{"formula": "Be1 Mn3 S4", "sg": "Cm", "xc": "DFT-PBEsol", "ΔEf [eV per atom]": -0.65}